DFT results

cubic titanium mononitride (Fm-3m, cubic), Bᵢ center, most stable site, B taken from α-rhombohedral B by r2SCAN+rVV10 on rescaled r2SCAN geometries (remark: not checked against measurements) => solution energy E_sol excluding zero-point energy 5.41 eV